Computed values

Within vdW-DF-cx, SnSi7C8 (space group R3m) (remark: doubtful: it includes the strain energy of another functional's geometry) is found to have a formation energy of -0.04 eV per atom.
Within vdW-DF3-opt1, Pt1 Ru4 Ti3 (space group Pmmm) (remark: doubtful: it includes the strain energy of another functional's geometry) is found to have a formation energy of -0.51 eV per atom.
Sc3VRu4 (space group P4/mmm) was studied in r2SCAN, where its formation energy equals -0.56 eV per atom.
S4 Te2 Zr3 (space group P3m1) was studied in LAK (remark: doubtful: it includes the strain energy of another functional's geometry), where its formation energy equals -1.51 eV per atom.
Within PBEsol, HfSi3CGe3 (space group Pmm2) is found to have a formation energy of 0.11 eV per atom.
Cu1 O3 Si1 (space group Pmma) was studied in r2SCAN (remark: not the ground state; doubtful: it includes the strain energy of another functional's geometry), where its formation energy equals -2.09 eV per atom.
Co2 Nb1 Ru4 Ta1 (space group I4/mmm) was studied in r2SCAN, where its formation energy equals -0.12 eV per atom.
Within HSE06+D3(BJ), Ga2 S1 Te4 (space group C2/m) is found to have a formation energy of -0.20 eV per atom.